Calculated properties

Task: estimate the CCSD(T)//ωB97X-D3(BJ) result for the gas-phase dissociation MgCl(SMe) → Mg(SMe) + Cl (remark: not checked against measurements).
Answer: bond cleavage energy at 0 K 4.78 eV

Q: What does PBE0-D3(BJ)//ωB97X-D3(BJ) give for the unimolecular decomposition of HfOF$_2$(g) to HfF$_2$(g) and O(g) (remark: not checked against measurements; the spin-orbit correction may lower a closed shell slightly too much)?
A: The bond cleavage energy at 0 K is 6.86 eV.

Task: estimate the CCSD(T)//ωB97X-D3(BJ) result for the unimolecular decomposition of VOBr$_3$(g) to VBr$_3$(g) and O(g) (remark: not checked against measurements; some of this molecule's thresholds have a large triples correction).
Answer: bond cleavage energy at 0 K 6.11 eV

Task: estimate the B2GP-PLYP-D3(BJ)//ωB97X-D3(BJ) result for the loss of CO from MoBr(CO)$_2$ to give MoBr(CO) in the gas phase (remark: not checked against measurements; a ground state's spin is unsure).
Answer: bond cleavage energy at 0 K 1.46 eV

Q: What does r²SCAN-D4//ωB97X-D3(BJ) give for the unimolecular decomposition of C$_2$F$_3$Cl(g) to CFClCF(g) and F(g) (parent molecule: chlorotrifluoroethylene) (remark: not checked against measurements)?
A: The bond cleavage energy at 0 K is 5.30 eV.

Task: estimate the r²SCAN-D4//ωB97X-D3(BJ) result for the gas-phase dissociation GeCl(NMe2)2 → Ge(NMe2)2 + Cl (remark: not checked against measurements).
Answer: bond cleavage energy at 0 K 2.43 eV

Task: estimate the ωB97M-V//ωB97X-D3(BJ) result for the gas-phase dissociation SiF3(acac) → SiF2(acac) + F (acac: acetylacetonato) (remark: not checked against measurements).
Answer: bond cleavage energy at 0 K 5.08 eV

Q: What does PBE0-D3(BJ)//ωB97X-D3(BJ) give for the gas-phase dissociation GaCl2(OMe) → GaCl(OMe) + Cl (remark: not checked against measurements)?
A: The bond cleavage energy at 0 K is 4.13 eV.

Task: estimate the r²SCAN-D4//ωB97X-D3(BJ) result for the gas-phase dissociation aniline → C6H6N (SMILES [NH]c1ccccc1) + H (remark: not checked against measurements).
Answer: bond cleavage energy at 0 K 3.70 eV

Q: What does B2GP-PLYP-D3(BJ)//ωB97X-D3(BJ) give for the loss of OH from P(OH)$_2$ to give P(OH) in the gas phase (remark: not checked against measurements)?
A: The bond cleavage energy at 0 K is 4.00 eV.

Task: estimate the ωB97M-V//ωB97X-D3(BJ) result for the gas-phase diatomic GaBr dissociating to Ga + Br (remark: not checked against measurements).
Answer: bond cleavage energy at 0 K 4.08 eV

Q: What does ωB97M-V//ωB97X-D3(BJ) give for the gas-phase dissociation MeOCH2CH2OMe → CH3OCH2CH2OCH2 + H (parent molecule: 1,2-dimethoxyethane) (remark: not checked against measurements)?
A: The bond cleavage energy at 0 K is 4.06 eV.

Q: What does ωB97M-V//ωB97X-D3(BJ) give for the gas-phase dissociation SnCp2 → SnCp + Cp (remark: not checked against measurements)?
A: The bond cleavage energy at 0 K is 2.72 eV.

Q: What does CCSD(T)//ωB97X-D3(BJ) give for the unimolecular decomposition of SnOBr$_2$(g) to SnOBr(g) and Br(g) (remark: not checked against measurements)?
A: The bond cleavage energy at 0 K is 2.46 eV.

Q: What does ωB97M-V//ωB97X-D3(BJ) give for the gas-phase dissociation Ru(CO)3(CNMe) → Ru(CO)2(CNMe) + CO (CNMe: methyl isocyanide) (remark: not checked against measurements)?
A: The bond cleavage energy at 0 K is 1.65 eV.

Q: What does PBE0-D3(BJ)//ωB97X-D3(BJ) give for the gas-phase dissociation nBuOH → nBu + OH (parent molecule: 1-butanol) (remark: not checked against measurements)?
A: The bond cleavage energy at 0 K is 3.84 eV.